First-principles data

Within PBEsol, P substituting for Si at the Σ5 (310)[001] symmetric tilt grain boundary in fluorite CoSi2 (areal solute density 1.12 atoms/nm²) (remark: not checked against measurements; a lower structure may exist) is found to have a segregation energy from the same sort of site in bulk CoSi2 (negative if bound) (most stable site) of -0.55 eV.